{"compound": "orthorhombic potassium trisulfide (110) on monoclinic vanadium pentoxide (001)", "method": "r²SCAN+rVV10", "work of separation [J/m²]": 0.70, "shortest distance across [Å]": 2.77, "interface dipole [eV]": -3.45}
{"compound": "film of rhombohedral Bi4Se3(0001) on monoclinic lanthanum tantalate (001)", "method": "r²SCAN+rVV10 with HSE06 band edges", "remark": "this method failed a lab check: a barrier's change between two metals on one substrate", "electron barrier [eV]": 2.29, "hole barrier [eV]": 2.71}
{"compound": "F-43m AlP(110) on Fm-3m RbCl(100)", "method": "r²SCAN+rVV10 with HSE06 band edges", "valence offset (film less substrate) [eV]": 2.49, "conduction offset (film less substrate) [eV]": -1.54}
{"compound": "film of cubic calcium(111) on rhombohedral yttrium oxyfluoride (0001)", "method": "r²SCAN+rVV10 with HSE06 band edges", "remark": "this method failed a lab check: a barrier's change between two metals on one substrate", "electron barrier [eV]": 1.18, "hole barrier [eV]": 5.48}
{"compound": "film of cubic MgAg(111) on cubic zirconia(111)", "method": "r²SCAN+rVV10 with HSE06 band edges", "remark": "this method failed a lab check: a barrier's change between two metals on one substrate", "electron barrier [eV]": 0.32, "hole barrier [eV]": 4.67}
{"compound": "Cmcm ZrSi(010) on P-4m2 Si3Ge(110) [diamond structure (100)]", "method": "r²SCAN+rVV10", "shortest distance across [Å]": 2.44, "interface dipole [eV]": -0.53}
{"compound": "tetragonal barium calcium tungstate (110) on tetragonal strontium orthotitanate (001)", "method": "r²SCAN+rVV10", "work of separation [J/m²]": 1.14, "shortest distance across [Å]": 1.92, "interface dipole [eV]": 1.37}
{"compound": "tetragonal Nb4O5(100) on tetragonal AlInP2(100) [zincblende (110)]", "method": "r²SCAN+rVV10", "remark": "this method failed a lab check: work of separation", "work of separation [J/m²]": 2.25}
{"compound": "tetragonal copper gallium sulfide (103) on tetragonal copper indium sulfide (103)", "method": "r²SCAN+rVV10", "work of separation [J/m²]": 1.76, "shortest distance across [Å]": 2.30, "interface dipole [eV]": -0.21}
{"compound": "tetragonal InGaAs2(100) [zincblende (110)] on tetragonal zinc tin arsenide (110)", "method": "r²SCAN+rVV10", "work of separation [J/m²]": 1.57, "shortest distance across [Å]": 2.43, "interface dipole [eV]": 0.06}
{"compound": "tetragonal copper tungsten sulfide (001) on orthorhombic barium carbonate (101)", "method": "r²SCAN+rVV10", "work of separation [J/m²]": 0.26, "shortest distance across [Å]": 3.00, "interface dipole [eV]": 0.14}
{"compound": "NaTa0.25Nb0.75O3/KNbO3 on SrTiO3(001)", "method": "a dielectric-dependent hybrid with spin–orbit coupling", "hole barrier from the first layer into the second [eV]": -0.136, "computed first layer's gap [eV]": 3.614, "computed second layer's gap [eV]": 2.983}
{"compound": "hexagonal nickel antimonide (10-11) on cubic barium zirconate (100)", "method": "r²SCAN+rVV10", "remark": "this method failed a lab check: work of separation", "work of separation [J/m²]": 1.41}
{"compound": "rhombohedral lithium niobate (11-20)/trigonal tellurium(10-10) interface", "method": "r²SCAN+rVV10 with HSE06 band edges", "valence offset (film less substrate) [eV]": -3.74, "conduction offset (film less substrate) [eV]": 0.88}
{"compound": "chalcopyrite silver aluminum telluride (110)/cubic indium arsenide (110) interface, fit 2", "method": "r²SCAN+rVV10", "remark": "this method missed its lab check", "valence offset (film less substrate) [eV]": -0.05, "conduction offset (film less substrate) [eV]": 1.50}
{"compound": "nickel monoaluminide (110)/alumina(100) (β-gallia structure)", "method": "r²SCAN+rVV10", "remark": "this method failed a lab check: a work of adhesion's change between two substrates", "work of separation [J/m²]": 0.51, "work of adhesion (at most twice the metal's surface energy) [J/m²]": 0.51, "contact angle [degrees]": 138}
{"compound": "zirconium nitride (100)/single-layer molybdenum ditelluride contact", "method": "r²SCAN+rVV10", "unrelaxed work of separation [J/m²]": 1.145, "spacing [Å]": 3.138, "work function of the contact [eV]": 2.201, "change of vacuum level on adding the sheet [eV]": 1.936}
{"compound": "Ga_Si substitutional impurity at the CoSi2(110)∥Si(110) interface", "system": "0.8×10¹⁴ per cm²", "method": "r2SCAN meta-GGA", "remark": "an idealized interface; this method failed its lab check", "shift of the electron barrier (doped less clean) [eV]": 0.05}
{"compound": "interface of Si on Si0.75Ge0.25(001)", "method": "r2SCAN meta-GGA", "remark": "the alloy is an ordered stand-in", "valence band offset (Si less Si0.75Ge0.25) [eV]": -0.06, "conduction band offset (Si less Si0.75Ge0.25) [eV]": -0.06}
{"compound": "germanium/ZnSTe (50% Te) heterostructure on a (110) Ge substrate", "method": "HSE06 with spin–orbit coupling", "hole barrier from the first layer into the second [eV]": 1.050, "computed first layer's gap [eV]": 0.716, "computed second layer's gap [eV]": 2.200}
{"compound": "CuAu(101)/Mo-terminated dimolybdenum boride (001) (CuAl2 structure)", "method": "r²SCAN+rVV10", "work of separation [J/m²]": 3.88, "work of adhesion (at most twice the metal's surface energy) [J/m²]": 2.81, "contact angle [degrees]": 0, "spacing [Å]": 2.22}
{"compound": "a-HfO2 covered by largely disordered LuTa, with 2 interfacial O atoms per nm²", "method": "r2SCAN meta-GGA", "remark": "a learned potential made the glass", "work function of the parted electrode [eV]": 3.528, "unrelaxed work of separation [J/m²]": 4.699}
{"compound": "Fd-3m C(100) on R-3m Tl2O(0001)", "method": "r²SCAN+rVV10", "shortest distance across [Å]": 2.29}
{"compound": "cubic lanthanum aluminate (110) (distorted by relaxation) on rutile-type ruthenium dioxide (100)", "method": "r²SCAN+rVV10", "remark": "an idealized interface; this method failed its lab check", "inverse interface capacitance with frozen ions [m²/F]": 1.4, "added equivalent oxide thickness with frozen ions [Å]": 0.5}